First-principles data

| Compound | Space group | Functional | Volume [Å³ per atom] |
|---|---|---|---|
| monoclinic ordered CdAs₁.₅P₀.₅ | No. 5 | r2SCAN+rVV10 | 24 |
| tetragonal K₂In₂BiAs | No. 99 | r2SCAN+rVV10 | 34 |